Computed values

Crystal  Space group  Theory  Reflectance at a wavelength of 450 nm [%]  Reflectance at a wavelength of 550 nm [%]  Reflectance at a wavelength of 633 nm [%]  Reflectance at a wavelength of 650 nm [%]
Al3 Cu1 Ni1 Rh1 Zr3  P-6, hexagonal  r²SCAN  50  59  58  59
Co1 Rh1 Ru1 V1  Pmmm, orthorhombic  r²SCAN  70  71  71  71
Al2 B1 La1 Tc2  P4/mmm, tetragonal  r²SCAN  37  42  54  54
LaZn3Ga  I4mm  r²SCAN  55  55  53  52
Ag1 Co1 Pd2  R-3m, rhombohedral  r²SCAN  58  59  61  62
Au5 Ga1 In1  P4/mmm, tetragonal  r²SCAN  63  78  80  80
Ca2 Pt7  R-3m, rhombohedral  r²SCAN  59  62  66  66
Ta5CrMn4  P4/mmm  r²SCAN  59  57  56  56
As4 Ba3 Pd4  C2/m, monoclinic  r²SCAN  29  37  40  40
Au2 Ga1 Sc3  P4/mmm, tetragonal  r²SCAN  42  47  53  53
Ba1 Ca1 Pt2 Zn2  P-3m1, trigonal  r²SCAN  48  54  53  53
In1 N2 Ti3  P63/mmc, hexagonal  r²SCAN  56  55  61  61
Dy2CoGa8  P4/mmm  r²SCAN  62  62  64  64
Ag1 La2 Pt1  P21/m, monoclinic  r²SCAN  41  46  54  55
Al2 Ir1 Pt1 Sn2 Y3  Amm2, orthorhombic  r²SCAN  43  48  47  47
LiLu2Ir  Fm-3m  r²SCAN  37  37  38  41